First-principles data

At the harmonic transition-state theory on r2SCAN+rVV10//rev-vdW-DF2 level, the dissociation of adsorbed Al(CH₃)₂Cl into adsorbed Al(CH₃)₂ and Cl on PF₃-precovered Al/Rh-terminated RhAl(110) (3.0 PF₃/nm²) (1.01 nm² cell) (remark: the same calculation in rev-vdW-DF2 missed its lab check on clean surfaces' barriers; the saddle has no imaginary mode on a rigid slab; may be too fast, as any rise to the separated fragments isn't counted) shows a log10 k_f(200 °C) in s⁻¹ of 9.9, a log10 k_f(300 °C) in s⁻¹ of 10.4, a log10 k_f(400 °C) in s⁻¹ of 10.8 and a log₁₀ of the reaction probability per gas-surface collision at 300 °C, without blocking by the layer of 0.0.

At the harmonic transition-state theory on RPBE//rev-vdW-DF2 level, the reaction Mo(CH2CHCHCH2)3* → Mo(CH2CHCHCH2)2(CH2CHCCH2)* + H* on Mo(110) precovered with 9.1 CO per nm² (1.75 nm² cell) (remark: the program warned about an electronic state; includes a transfer of charge that depends on the cell, and is probably overstated; may be too fast, as any rise to the separated fragments isn't counted) shows a log10 k_f(200 °C) in s⁻¹ of -26.8, a log10 k_f(300 °C) in s⁻¹ of -20.1 and a log10 k_f(400 °C) in s⁻¹ of -15.5.

According to harmonic transition-state theory on r2SCAN+rVV10//rev-vdW-DF2, the reaction SiH3N(CH3)2* → N(CH3)2* + SiH3* on Si-terminated CoSi2(111) precovered with 4.0 (Cp) per nm² (1.49 nm² cell) (remark: the same calculation in rev-vdW-DF2 missed its lab check on clean surfaces' barriers; an adsorbed state may be short-lived; the layer has a lower arrangement that the search missed; the barrier may be too high, as the path starts above the reactants' lowest state; the barrier may be too low, as DFT didn't follow the whole path; may be too fast, as any rise to the separated fragments isn't counted) has a log10 k_f(200 °C) in s⁻¹ of -11.4, a log10 k_f(300 °C) in s⁻¹ of -7.2 and a log10 k_f(400 °C) in s⁻¹ of -4.2.

At the harmonic transition-state theory on r2SCAN+rVV10//rev-vdW-DF2 level, Si₃H₈(a) → SiH₃SiHSiH₃(a) + H(a) on Si-terminated Mo₃Si(110) predosed to a coverage of 14.8 F atoms/nm² (1.35 nm² cell) (remark: the same calculation in rev-vdW-DF2 missed its lab check on clean surfaces' barriers; the surface itself rearranges; the layer rearranges into a lower form than its reference; it may split as it lands; counts from the reactant's rearranged layer; may include a further rebuilding of the surface) shows a log10 k_f(200 °C) in s⁻¹ of 1.2, a log10 k_f(300 °C) in s⁻¹ of 2.9 and a log10 k_f(400 °C) in s⁻¹ of 4.0.

At the harmonic transition-state theory on optB88-vdW//rev-vdW-DF2 level, the surface step Co(CO)₄(ads) → Co(CO)₃(ads) + CO(ads) on Co/Si-terminated CoSi(100) with a preadsorbed H coverage of 12.8 nm⁻² (1.17 nm² cell) (remark: the same calculation in rev-vdW-DF2 missed its lab check on clean surfaces' barriers; the layer rearranges into a higher form than its reference, and a lower one may exist; it may split as it lands; may be too fast, as any rise to the separated fragments isn't counted; further bonds break past the saddle) shows a log10 k_f(200 °C) in s⁻¹ of 11.8, a log10 k_f(300 °C) in s⁻¹ of 12.2 and a log10 k_f(400 °C) in s⁻¹ of 12.4.

According to harmonic transition-state theory on rev-vdW-DF2, the reaction Si(CH3)3(OC(CF3)(CHC(CF3)(O)))* → Si(CH3)2(OC(CF3)(CHC(CF3)(O)))* + CH3* on Cu(111) (remark: this method missed its lab check on barriers) has a log10 k_f(200 °C) in s⁻¹ of -5.3, a log10 k_f(300 °C) in s⁻¹ of -2.2, a log10 k_f(400 °C) in s⁻¹ of 0.1, a log10(k_rev/s⁻¹) at 300 °C, per site at unit coverages of 3.1 and a log10 of the reaction probability per incident gas molecule at 300 °C of -14.9.

According to harmonic transition-state theory on optB88-vdW//rev-vdW-DF2, the reaction NiCp(NO)* → Ni(NO)* + (Cp)* on Al/Ni-terminated NiAl(110) precovered with 4.3 C2H5 per nm² (0.94 nm² cell) (remark: the same calculation in rev-vdW-DF2 missed its lab check on clean surfaces' barriers; the layer rearranges into a higher form than its reference, and a lower one may exist; a lower path may have been missed; only an estimate, as no saddle converged; may be too fast, as any rise to the separated fragments isn't counted) has a log10 k_f(200 °C) in s⁻¹ of -8.0, a log10 k_f(300 °C) in s⁻¹ of -4.1, a log10 k_f(400 °C) in s⁻¹ of -1.3 and a log₁₀ of the reaction probability per gas-surface collision at 300 °C, without blocking by the layer of -8.2.

At the harmonic transition-state theory on RPBE//rev-vdW-DF2 level, the reaction Zr(N(CH3)2)4* → Zr(N(CH3)2)3* + N(CH3)2* on Al-terminated D023-ZrAl3(110) shows a log10 k_f(200 °C) in s⁻¹ of 10.0, a log10 k_f(300 °C) in s⁻¹ of 10.5, a log10 k_f(400 °C) in s⁻¹ of 10.8, a log10(k_rev/s⁻¹) at 300 °C, per site at unit coverages of -1.8 and a log10 of the reaction probability per incident gas molecule at 300 °C of -12.5.

According to harmonic transition-state theory on optB88-vdW//rev-vdW-DF2, the elementary step Si₂H₆* + Cl* → SiH₃SiH₂* + HCl* on TiSi(210) with Si termination (b < c < a setting) (remark: the same calculation in rev-vdW-DF2 missed its lab check on barriers; an adsorbate has partly split; only an estimate, as no saddle converged) has a 200 °C forward rate constant per site at unit coverages, log10(k/s⁻¹) of -0.5, a 300 °C forward rate constant per site at unit coverages, log10(k/s⁻¹) of 1.8 and a 400 °C forward rate constant per site at unit coverages, log10(k/s⁻¹) of 3.4.

According to harmonic transition-state theory on rev-vdW-DF2, Al(CH₃)₂Cl* → Al(CH₃)Cl* + CH₃* on Cl-precovered, Al-terminated Al₃Ta(110) (8.6 Cl/nm²) (1.4 nm² cell) (remark: this method missed its lab check on clean surfaces' barriers; the surface itself rearranges; an adsorbed state may be short-lived; the layer has a lower arrangement that the search missed; may include a further rebuilding of the surface; no saddle, and the path may rise further; may be too fast, as any rise to the separated fragments isn't counted; the reactant is unbound in this method, so this means little) has a log10 k_f(200 °C) in s⁻¹ of 11.9, a log10 k_f(300 °C) in s⁻¹ of 12.0 and a log10 k_f(400 °C) in s⁻¹ of 12.1.

According to harmonic transition-state theory on optB88-vdW//rev-vdW-DF2, the step HCOOH* → COOH* + H* on DMPD-precovered Ru(101̄5) (1.2 DMPD/nm²) (1.69 nm² cell, dmpd: 2,4-dimethylpentadienyl) (remark: the same calculation in rev-vdW-DF2 missed its lab check on clean surfaces' barriers) has a log10 k_f(200 °C) in s⁻¹ of 10.0, a log10 k_f(300 °C) in s⁻¹ of 10.6, a log10 k_f(400 °C) in s⁻¹ of 11.0 and a log10(k_rev/s⁻¹) at 300 °C, per site at unit coverages of 4.7.

According to harmonic transition-state theory on rev-vdW-DF2, the reaction Cu(hfac)(cod)* → Cu(cyclo[CCH2CH2CHCHCH2CH2CH])(hfac)* + H* on Al-terminated θ-CuAl2(001) precovered with 3.8 CH3 per nm² (1.83 nm² cell, cod: 1,5-cyclooctadiene, hfac: hexafluoroacetylacetonate) (remark: this method missed its lab check on clean surfaces' barriers; the surface itself rearranges; a bond is so stretched that an adsorbate may be little more than its pieces; an adsorbed state may be short-lived; it may split as it lands; the search may have missed a lower arrangement of the layer; the barrier may be too low, as DFT didn't follow the whole path; may be too fast, as any rise to the separated fragments isn't counted) has a log10 k_f(200 °C) in s⁻¹ of -0.1, a log10 k_f(300 °C) in s⁻¹ of 2.1 and a log10 k_f(400 °C) in s⁻¹ of 3.6.